Simulation summary

HfZrO4 (space group Pc), Si on Hf's site, net spin 0 μB at charge 0 and 1 μB at charge -1, in a metastable form at charge 0
functional: DD-r2SCAN
(-1/0) CTL above the VBM: 5.14 eV
(-1/0) CTL below the CBM: 1.19 eV

cuprite Cu2O, Zn_Cu-V_O pair, ground-state configuration in each charge state
functional: DFT-r2SCAN
remark: not checked against measurements
(0/+1) CTL above the VBM: 0.63 eV
pressure coefficient of the (+1/0) charge transition level with respect to the valence band edge: 12 meV/GPa
d(EC − ET)/dp, +1/0 level: 6 meV/GPa

ZnSe, V_Zn-V_Zn pair, ground-state configuration in each charge state
functional: DFT-HSE06
remark: the pair may not be bound; not checked against measurements
(-4/-3) CTL above the VBM: 2.25 eV

an extra Rh atom in amorphous La2O3, mean over cells' lowest sites
functional: DFT-r2SCAN
remark: not checked against measurements; a learned potential made the glass
(+2/+3) CTL above the VBM: 0.78 eV
(+1/+2) CTL above the VBM: 1.30 eV
(-1/+1) CTL above the VBM: 2.36 eV

hexagonal La2O3 (space group P-3m1), Sb_La, total magnetization (μB): 1 for q = -1, 0 for q = -2, metastable minimum for q = -1
functional: DD-r2SCAN
remark: one charge is never the lowest (negative U)
(-2/-1) CTL above the VBM: 3.73 eV
(-2/-1) CTL below the CBM: 2.30 eV

α-Al2O3, V_O-V_O pair, overall spin moment 0 μB when the defect charge is 0, 1 μB when it is -1
functional: DFT-HSE06
(-1/0) CTL above the VBM: 7.09 eV
(-1/0) CTL below the CBM: 1.02 eV

Zn-on-B substitutional defect paired with a neighbouring H adatom in unsupported monolayer h-BN
functional: r2SCAN+rVV10
remark: such values missed their lab check
(0/+1) CTL above the VBM: -0.50 eV
CTL (+1/0) w.r.t. vacuum: -6.54 eV
(-1/0) CTL above the VBM: 3.61 eV
CTL (0/-1) w.r.t. vacuum: -2.43 eV
(-2/-1) CTL above the VBM: 5.49 eV
CTL (-1/-2) w.r.t. vacuum: -0.55 eV

MgO, Co_Mg, overall spin moment 3 μB when the defect charge is 0, 2 μB when it is -1
functional: DFT-HSE06
(-1/0) CTL above the VBM: 5.07 eV
(-1/0) CTL below the CBM: 1.47 eV

cubic diamond (C), As_C-C_i pair, ground-state configuration in each charge state
functional: DFT-r2SCAN
remark: the spin is unsure
(0/+1) CTL above the VBM: 0.91 eV
pressure coefficient of the (+1/0) charge transition level with respect to the valence band edge: -2 meV/GPa
d(EC − ET)/dp, +1/0 level: 7 meV/GPa

beta-Ga2O3 (space group C2/m), Sn on Ga's site next to Zn on Ga's site, in its lowest form at each charge
functional: DD-r2SCAN
remark: the pair may not be bound; its two charges lie on unlike sites or axes; not checked against measurements
(+1/+2) CTL above the VBM: 1.03 eV
pressure coefficient of the (+2/+1) charge transition level with respect to the valence band edge: -14 meV/GPa
d(EC − ET)/dp, +2/+1 level: 59 meV/GPa

MgZnO2 (space group Pmc21), Ba_Mg, alloy with an ordered atomic arrangement
functional: DFT-HSE06
remark: the host's gap may be too narrow
(0/+1) CTL above the VBM: 0.20 eV
(0/+1) CTL below the CBM: 3.67 eV

GaAs, O_As, overall spin moment 0 μB when the defect charge is +1, 1 μB when it is 0
functional: DFT-r2SCAN
remark: one charge is never the lowest (negative U); this method missed its lab check
(0/+1) CTL above the VBM: 0.76 eV
(0/+1) CTL below the CBM: 0.20 eV
measured: GaAs (F-43m): defect level below the conduction band = 1.2 eV (for O, deep donor, one of two further levels), defect level below the conduction band = 0.17 eV (for O, donor)

InAlP2 (space group P-4m2), Pt_Al
functional: DD-RSH-CAM
remark: spin-orbit coupling matters here, and is left out; less sure for a partly filled d or f shell
(0/+1) CTL above the VBM: 0.47 eV
(0/+1) CTL below the CBM: 1.90 eV
(-1/0) CTL above the VBM: 0.96 eV
(-1/0) CTL below the CBM: 1.42 eV
(-2/-1) CTL above the VBM: 1.87 eV
(-2/-1) CTL below the CBM: 0.51 eV

Si, Sb_Si-V_Si pair, ground-state configuration in each charge state
functional: DFT-r2SCAN
remark: the spin is unsure
(0/+1) CTL above the VBM: 0.04 eV
pressure coefficient of the (+1/0) charge transition level with respect to the valence band edge: -14 meV/GPa
d(EC − ET)/dp, +1/0 level: -3 meV/GPa

an adatom of Ni on free-standing monolayer 1T-SnS2
functional: r2SCAN+rVV10 with spin–orbit coupling
remark: the adatom has sunk in, nearly as a split interstitial; such values missed their lab check
(0/+1) CTL above the VBM: 0.88 eV
(0/+1) CTL below the CBM: 1.08 eV
CTL (+1/0) w.r.t. vacuum: -6.23 eV

MgZn7Se8 (space group F-43m), Nb on Mg's site, an ordered alloy
functional: DD-RSH-CAM
remark: less sure for a partly filled d or f shell
(+1/+2) CTL above the VBM: 0.74 eV
(+1/+2) CTL below the CBM: 2.46 eV
(0/+1) CTL above the VBM: 2.71 eV
(0/+1) CTL below the CBM: 0.49 eV

Al2SbAs (space group P-4m2), O_i, alloy with an ordered atomic arrangement
functional: G0W0 from r2SCAN + r2SCAN+rVV10 relaxation energies
remark: a lower state may be missing; spin-orbit coupling matters here, and is left out; not converged with the cell's size; not checked against measurements
(-2/-1) CTL above the VBM: 0.95 eV

alpha-TeO2, Pd_i
functional: G0W0 from r2SCAN + r2SCAN relaxation energies
remark: a lower state may be missing; less sure for a partly filled d or f shell; the host's gap may be too narrow; not converged with the cell's size; not checked against measurements
(+1/+2) CTL above the VBM: 2.03 eV
(0/+1) CTL above the VBM: 2.33 eV

tetragonal SrTiO3 (space group I4/mcm), Cr on Ti's site, net spin 0 μB at charge +2 and 1 μB at charge +1
functional: DFT-HSE06
remark: the same atoms are lower as another defect; depends on the cell's size; the host itself traps this carrier about as well; may include a distortion of the host itself
(+1/+2) CTL above the VBM: 0.58 eV
(+1/+2) CTL below the CBM: 2.78 eV

ZrSiO4 (space group I41/amd), N_O-V_O pair, ground-state configuration in each charge state
functional: DFT-r2SCAN
remark: the spin is unsure; the pair may not be bound; its two charges lie on unlike sites or axes; one charge would lose its carrier to a band; not checked against measurements
(-3/-1) CTL above the VBM: 5.45 eV
pressure coefficient of the (-1/-3) charge transition level with respect to the valence band edge: 20 meV/GPa
d(EC − ET)/dp, -1/-3 level: 7 meV/GPa

zincblende ZnS, Cr_Zn, ground-state configuration in each charge state
functional: DD-r2SCAN
remark: not checked against measurements
(-1/0) CTL above the VBM: 2.93 eV
pressure coefficient of the (0/-1) charge transition level with respect to the valence band edge: -3 meV/GPa
d(EC − ET)/dp, 0/-1 level: 65 meV/GPa
measured: ZnS (phase not stated): defect level above the valence band = 2.78 eV (for Cr, single acceptor (0/-), optical value)

atomic fluorine adsorbed on suspended monolayer 2H-WSe2 subjected to 4% equibiaxial tension
functional: DFT-HSE06
remark: the same atoms are lower as another defect; such values missed their lab check
(0/+1) CTL above the VBM: 0.46 eV
(0/+1) CTL below the CBM: 1.03 eV
CTL (+1/0) w.r.t. vacuum: -5.13 eV

monoclinic HfO2 (space group P21/c), Al on Hf's site next to a vacancy of O, on the O site with 3 Hf neighbours at a mean 2.08 Å, net spin 1 μB at charge 0 and 0 μB at charge -1, in a metastable form at charge -1
functional: DFT-r2SCAN
remark: this method missed its lab check
(-1/0) CTL above the VBM: 4.08 eV
(-1/0) CTL below the CBM: 0.50 eV

Aurivillius-phase SrBi2Ta2O9 (space group Cmc21), Mn_i
functional: DFT-HSE06
remark: a lower state may be missing; less sure for a partly filled d or f shell; an unsure finite-size correction; the carriers may be the host's own; a charge may not be stable; the host's gap is unsure; this method missed its lab check
(+5/+7) CTL above the VBM: 0.34 eV
(+5/+7) CTL below the CBM: 3.42 eV

ferroelectric LiTaO3, Fe_i
functional: r2SCAN with HSE06 band edges
remark: a lower state may be missing; less sure for a partly filled d or f shell; an unsure finite-size correction; the host's gap is unsure; the guest may have taken a host atom's site
(+3/+5) CTL above the VBM: 1.31 eV
(+3/+5) CTL below the CBM: 4.13 eV

cubic Sc2O3 (space group Ia-3), Ni_i
functional: r2SCAN with HSE06 band edges
remark: a lower state may be missing; less sure for a partly filled d or f shell; an unsure finite-size correction; the carriers may be the host's own; a charge may not be stable; the host's gap may be too narrow
(+3/+4) CTL above the VBM: 0.47 eV
(+3/+4) CTL below the CBM: 5.23 eV

Bi3SbTe6 (space group R-3m), C_Te, chemically ordered alloy, 6c position with a first shell of 3 Bi at a mean radius of 3.07 Å
functional: DD-RSH-CAM
remark: a lower state may be missing; spin-orbit coupling matters here, and is left out; this method missed its lab check
(-2/-1) CTL above the VBM: 0.16 eV
(-2/-1) CTL below the CBM: 0.41 eV

Mg3CdTe4 (space group P-43m), P_Cd, alloy with an ordered atomic arrangement
functional: DD-RSH-CAM
remark: spin-orbit coupling matters here, and is left out; a charge may not be stable
(+2/+3) CTL above the VBM: 0.10 eV
(+2/+3) CTL below the CBM: 3.26 eV
(0/+1) CTL above the VBM: 1.80 eV
(0/+1) CTL below the CBM: 1.56 eV
(-1/0) CTL above the VBM: 1.89 eV
(-1/0) CTL below the CBM: 1.46 eV

CdTe, N_Te
functional: DD-RSH-CAM + a hydrogenic model with r2SCAN's band mass
remark: spin-orbit coupling matters here, and is left out; this method missed its lab check
(-1/0) CTL above the VBM: 0.07 eV
(-1/0) CTL below the CBM: 1.89 eV
measured: CdTe (F-43m): defect level above the valence band = 56 meV (for N, acceptor, Te site, photoluminescence), defect level above the valence band = 57 meV (for N, acceptor, Te site, hole concentration 2.75e17 cm-3, C-V and photoluminescence)

β-Si3N4, B_Si-C_N pair, N site, CN = 3 (Si), d_avg = 1.74 Å, M = 1 μB (q = -1), 0 μB (q = -2), metastable at q = -1
functional: DFT-HSE06
remark: the pair isn't bound at some charges
(-2/-1) CTL above the VBM: 3.08 eV
(-2/-1) CTL below the CBM: 2.69 eV

inverse spinel Zn2SnO4 (space group P4122), tin-site erbium
functional: DFT-HSE06
remark: the host's gap may be too narrow; not checked against measurements; 4f levels left out
(-1/+1) CTL above the VBM: 0.78 eV
(-1/+1) CTL below the CBM: 2.53 eV

cubic Y2O3 (space group Ia-3), vanadium (V, which isn't a vacancy) on Y's site, on the Y site with 6 O neighbours at a mean 2.28 Å, net spin 1 μB at charge +1 and 2 μB at charge 0
functional: DFT-HSE06
(0/+1) CTL above the VBM: 2.58 eV
(0/+1) CTL below the CBM: 3.08 eV